First-principles data

When BaO₆Ru₂Sn [P4/mmm] is calculated with GGA-PBEsol, the magnetization M is 0.23 Bohr magnetons per atom. We ran GGA-PBEsol on LaCuSe2 [P63/mmc] and found that its E_form is -1.08 eV/atom. We ran GGA-PBEsol on MnPd₉Ta₂ [P4/mmm] and found that its magnetization M is 0.41 Bohr magnetons per atom. When AsCaGaO [P6₃mc] is calculated with HSE06, the theoretical band gap is 2.43 eV.